Computed values

Q: What does r2SCAN + spin-orbit coupling give for C<sub>16</sub>H<sub>18</sub> [P2<sub>1</sub>/c, #14]?
A: The valence spin splitting is 0.00 meV, the valence spin splitting coefficient α is 0.00 eV Å, the conduction spin splitting is 0.00 meV and the conduction spin splitting coefficient α is 0.00 eV Å.

Q: What does r2SCAN + spin-orbit coupling give for AgCuSe [Cm, #8]?
A: The valence spin splitting is 4 meV, the conduction spin splitting is 8 meV and the conduction spin splitting coefficient α is 0.36 eV Å.

Q: What does r2SCAN + spin-orbit coupling give for K<sub>2</sub>LiReO<sub>4</sub> [I-4, #82]?
A: The valence spin splitting is 2 meV and the conduction spin splitting is 270 meV.

Task: estimate the r2SCAN + spin-orbit coupling result for Rb<sub>2</sub>TlAs [P2<sub>1</sub>/m, #11].
Answer: valence spin splitting 0.00 meV, valence spin splitting coefficient α 0.00 eV Å, conduction spin splitting 0.00 meV and conduction spin splitting coefficient α 0.00 eV Å

Task: estimate the r2SCAN + spin-orbit coupling result for InAsO<sub>4</sub> [Pnma, #62].
Answer: valence spin splitting 0.00 meV, valence spin splitting coefficient α 0.00 eV Å, conduction spin splitting 0.00 meV and conduction spin splitting coefficient α 0.00 eV Å

Task: estimate the r2SCAN + spin-orbit coupling result for TaRuAs [F-43m, #216].
Answer: valence spin splitting 15 meV, valence spin splitting coefficient α 0.29 eV Å, conduction spin splitting 0.00 meV and conduction spin splitting coefficient α 0.06 eV Å

Task: estimate the r2SCAN + spin-orbit coupling result for Ba8RhP3Br4 [R-3m].
Answer: valence spin splitting 0.00 meV, valence spin splitting coefficient α 0.00 eV Å, conduction spin splitting 0.00 meV and conduction spin splitting coefficient α 0.00 eV Å

Task: estimate the r2SCAN + spin-orbit coupling result for Na3LiBe2H8 [P-3m1].
Answer: valence spin splitting 0.00 meV, valence spin splitting coefficient α 0.00 eV Å, conduction spin splitting 0.00 meV and conduction spin splitting coefficient α 0.00 eV Å

Task: estimate the r2SCAN + spin-orbit coupling result for SrSi(BO<sub>3</sub>)<sub>2</sub> [R-3, #148].
Answer: valence spin splitting 0.00 meV, valence spin splitting coefficient α 0.00 eV Å, conduction spin splitting 0.00 meV and conduction spin splitting coefficient α 0.00 eV Å

Task: estimate the r2SCAN + spin-orbit coupling result for C<sub>5</sub>H<sub>7</sub>ClNO<sub>4</sub>PZn [P2<sub>1</sub>/c, #14].
Answer: valence spin splitting 0.00 meV, valence spin splitting coefficient α 0.00 eV Å, conduction spin splitting 0.00 meV and conduction spin splitting coefficient α 0.00 eV Å

Q: What does r2SCAN + spin-orbit coupling give for ZnInON [Pmc2<sub>1</sub>, #26]?
A: The valence spin splitting is 8 meV, the conduction spin splitting is 0.00 meV and the conduction spin splitting coefficient α is 0.09 eV Å.

Task: estimate the r2SCAN + spin-orbit coupling result for Mg<sub>6</sub>PdO<sub>8</sub> [Fm-3m, #225].
Answer: valence spin splitting 0.00 meV, valence spin splitting coefficient α 0.00 eV Å, conduction spin splitting 0.00 meV and conduction spin splitting coefficient α 0.00 eV Å